Ta2Nb3C5 in No. 12 by r2SCAN => mean distance from the C site to its 6 nearest neighbours 2.237 Å